Calculated properties

According to r2SCAN molecular dynamics, the recoil ejection of AlF from the surface of initially bare Al(110), then modified (added F: 13.3 per nm²) (kick along the outward normal to the group AlF as a whole with ligands that it shared with its neighbours, which has 1 Al-Al, 5 Al-F and 1 F-Al bonds to the surface and whose Al lies 2.37 Å below the highest atom, 0.90 nm² cell at 0 K, one trajectory after a recoil of 12.36 eV) has an AlF displacement along the outward normal at t = 103 fs of 3.56 angstrom and an AlF displacement along the outward normal at t = 129.15 fs of 4.03 angstrom.